Simulation summary

| crystal | symmetry | system | theory | result |
|---|---|---|---|---|
| NaHf6N7 | P-3m1 | - | r2SCAN+rVV10 | net magnetization 0.00 μ_B/atom |
| monoclinic Mg<sub>2</sub>ZnS<sub>3</sub> (magnesium zinc sulfide) | Cc, monoclinic | (13-3) face | r²SCAN | surface energy per unit area 0.63 J/m2 |
| orthorhombic Nb<sub>14</sub>O<sub>17</sub> (niobium oxide) | Cmmm, orthorhombic | - | r²SCAN | volume 13.0 Å³ per atom |
| monoclinic KLaSiO<sub>4</sub> | P2<sub>1</sub>/c, monoclinic | - | HSE | calculated direct gap E<sub>g</sub>^dir 6.46 eV |